Compound & Symmetry & Theory & Calculated energy band gap [eV] \\
\hline
KAcCoO₄ & P2₁/m, no. 11 & HSE06 & 3.17 \\